B2 muriate of potash (110) surface (Pm-3m), slab thickness = 7.9 Å
functional: PBE0@PBE
computed band gap Eg: 6.16 eV
experiment: bulk KCl (Fm-3m): band gap = 8.4 eV (direct)